r2SCAN meta-GGA gives ordered Ta0.5Nb0.5O2 [Cmmm] an elastic constant C44 of 106 GPa, an elastic constant C55 of 96.7 GPa and an elastic constant C66 of 46.2 GPa.
r2SCAN+rVV10 gives Rb2Li2HfTe4 [C222] an energy spacing of the two uppermost valence bands of 0.83 eV.
r2SCAN meta-GGA gives Y2Fe5Co12 [R-3m] a number of electrons in occupied 4d states per Y atom of 2.3, an yttrium 4d band centre (filled states only, Fermi level at zero) of -2.62 eV, a number of electrons in occupied 3d states per Fe atom of 6.7, an iron 3d band centre (filled states only, Fermi level at zero) of -2.95 eV, a number of electrons in occupied 3d states per Co atom of 7.8 and a cobalt 3d band centre (filled states only, Fermi level at zero) of -2.74 eV.
r2SCAN+rVV10 predicts that CH5PO3N2 [P-1] has an elastic constant C44 of 8.0 GPa, an elastic constant C55 of 14.7 GPa, an elastic constant C66 of 13.4 GPa, an elastic constant C14 of -1.1 GPa, an elastic constant C15 of -15.6 GPa and an elastic constant C16 of -2.2 GPa.
r2SCAN meta-GGA predicts that Cs2In2(Te4O10)(TeO3)2 [P-1] has a distance to the convex hull of 0.0 meV atom⁻¹, an atomization energy per atom of 3.90 eV atom⁻¹, a ρ of 5.26 g/cm^3 and an E_form (SOC) of -1.382 eV atom⁻¹.
r2SCAN meta-GGA predicts that Mn2RhS4 [C2/m] has a formation enthalpy of -0.8 eV atom⁻¹.
r2SCAN+rVV10 gives SmErNCl3 [C2/m] a V/N of 23 Å³/atom.
r2SCAN meta-GGA predicts that SrCuSi2 [P2_1/m] has an avg. Im ε_inter for λ from 800 to 2500 nm of 23.
r2SCAN meta-GGA predicts that La2Ni5Si4 [Fmmm] has a ρλ along the worst axis of 15.6 ×10⁻¹⁶ Ω m².
r2SCAN meta-GGA gives VCr [Pm-3m] a reflectivity (450 nm) of 58 %, a reflectivity (550 nm) of 57 %, a reflectivity (633 nm) of 51 % and a reflectivity (650 nm) of 50 %.
r2SCAN meta-GGA gives Mg4PdGa [I422] a ρλ along the worst axis of 14.9 ×10⁻¹⁶ Ω m².
r2SCAN+rVV10 predicts that LaYPSe [R3m] has a V/N of 25 Å³/atom.